Simulation summary

At the LAK level, the (11-20) facet of CsAcSSe (R3m) (8.9 Å slab) shows a calculated band gap of 2.65 eV.
According to HISS, the (010) facet of Nb2W2Mo (Fmm2) (9.0 Å slab) has a calculated band gap of 0.00 eV.